Calculated properties

When Zr2AlN in C2/m, no. 12 is calculated with AM05, the N(E) within ~0.4 eV of E_F is 0.379 states/eV per atom.

We ran mTASK on SrAu6F8 in R-3, no. 148 and found that its computed smallest direct gap is 0.365 eV.

When MgTiCu4In2 in P4/mmm, no. 123 is calculated with PBEsol, the bulk modulus B_0 is 112 GPa.

We ran LDA on BiO2 in C2/c (-2.4% uniaxial strain along [100]) and found that its lowest zone-center optical phonon frequency (negative if imaginary) is 61.05 cm⁻¹.

When Ba2TeI2 in R-3m is calculated with optB88-vdW, the electron effective mass m* is 0.67 mₑ.

When Mg5S3SeTe in Imm2 (+6.75% shear strain between [100] and [010]) is calculated with r2SCAN (remark: without LO-TO splitting), the maximum zone-center phonon frequency (no LO-TO splitting) is 381 cm⁻¹.

When BeZn5S6 in P3m1, no. 156 is calculated with HSE06, the formation energy from the elements is -0.95 eV atom⁻¹.

When ZrZn in P4/mmm is calculated with HSE06, the computed band gap E_g is 0.00 eV.

We ran AM05 on W2Al2SO7 in Imm2 and found that its cell volume per atom is 11.1 Å³ per atom.

We ran PBEsol on BeCd2ZnS4 in R3m, no. 160 and found that its reciprocal of the direction-averaged inverse hole effective mass is 0.434 mₑ, its Voigt–Reuss–Hill shear modulus is 23.85 GPa, its VRH Young's modulus is 64.19 GPa, its C11 is 96.92 GPa and its C12 is 48.36 GPa.

We ran r2SCAN+rVV10 on Y2Pt2Cu in Immm, no. 71 and found that its cell volume per atom is 19.8 Å³ per atom.

When CuAl3P2Se2 in P-4m2, no. 115 is calculated with LDA, the formation energy from the elements is -0.61 eV atom⁻¹.

When MoPAs in Cmc21, no. 36 is calculated with PBEsol+DMFT, the largest long-lived d-shell local moment in the paramagnetic state is 0.017 μ_B, the maximum instantaneous local moment of a d shell is 1.714 μ_B and the quasi-particle mass in units of the bare band mass is 1.097.

When Y3PdMg2 in P4/mmm is calculated with HSE06, the formation energy from the elements is -0.44 eV atom⁻¹.

We ran r2SCAN on SrAu4Ag in F-43m, no. 216 and found that its density ρ is 13.21 g/cc, its ⟨d_NN⟩ is 2.947 Å, its a is 7.908 Å and its ⟨d⟩ from the Au site to its 6 NNs is 2.796 Å.

When γ-GaSe in R3m is calculated with rVV10 (remark: without LO-TO splitting), the maximum zone-center phonon frequency (no LO-TO splitting) is 287 cm⁻¹. In the lab, GaSe (R3m) shows a highest zone-centre phonon of 307.4 cm⁻¹ (γ, single crystal, 298 K, A1 mode, Raman scattering).